DFT results

crystal & symmetry & case & functional & remark & result \\
\hline
Ag$_2$CaSnCl$_6$ & R3 & - & revTPSS & - & effective mass of electrons 1.86 m_e \\
CdAsS$_2$Br & C2/m & - & PET-OMat-S+D3(BJ) (machine-learned potential) & - & atomic volume 23 A^3/atom \\
Sr$_2$N$_2$Cl & C2/c & same cell size and shape as Ba$_2$N$_2$Cl & PBEsol & - & mean nearest-neighbour distance 2.110 angstrom; average nearest-neighbor distance at the 5-coordinate Sr site 2.688 angstrom \\
La$_3$ScS$_6$ & P3m1 & - & PBEsol & - & compression modulus 67 GPa \\
MgCa$_2$S$_3$ & Immm & - & PBEsol & doubtful & effective mass of electrons 0.42 m_e \\
H$_4$NF-III & - & [110], [001] shear strain component = +1.5% & HSE06 & - & mean nearest-neighbour distance 1.159 angstrom; shortest N–neighbor distance in the first coordination shell 1.032 angstrom; longest N bond length in the first coordination shell 1.036 angstrom \\
Mn$_2$NiSi & P4/mmm & - & optB86b-vdW & - & density of states within about 0.2 eV of the Fermi energy 0.924 states/eV per atom; mean magnitude of the group velocity on the Fermi surface 2.268 10⁵ m/s; spin polarisation in the vicinity of the Fermi level 2.21 %; maximum spin magnetic moment on a single atom 1.810 Bohr magnetons \\
Fe4HfSi3 & P4/mmm & - & r2SCAN & - & density 8.873 g cm⁻³; mean nearest-neighbour distance 2.424 angstrom; a-axis lattice constant 3.990 angstrom; lattice parameter c 5.715 angstrom; average nearest-neighbor distance at the 8-coordinate Hf site 2.519 angstrom \\